Simulation summary

CuErGe (space group P63/mmc, #194) was studied in PET-OMat-S (machine-learned potential), where its bulk modulus equals 92 GPa.
D022 Al3Nb was studied in WC, where its formation energy equals -0.43 eV/atom.
Ba3Cd4Ge2 (space group C2/m) was studied in r²SCAN, where its volume equals 31.5 Å³/atom.
Within r²SCAN, MoW4TaN6 (space group P-6m2, #187) (+3% biaxial strain in the (11-20) plane) is found to have a density of states within about 0.4 eV of the Fermi level of 0.504 states/eV per atom and a mean in-plane stress, positive in tension of 20.52 GPa.
Within rVV10, C14H14N4O6 (space group P-1) (at 3 GPa) (remark: without LO-TO splitting) is found to have a highest zone-center phonon of 3321 cm-1.
Within r²SCAN, ordered Hf0.75Ti0.25Pd3 (space group P-3m1, #164) is found to have a formation energy of -0.83 eV/atom.
InHf3N2 (space group P63/mmc, #194) (at 16 GPa) was studied in GGA-PBEsol, where its volume equals 13.6 Å³/atom.
Within HSE06+BSE, BeNa2GeS4 (space group I-4) (on the lattice of BeAg2GeS4) is found to have a median energy of the optical transitions of 6.888 eV.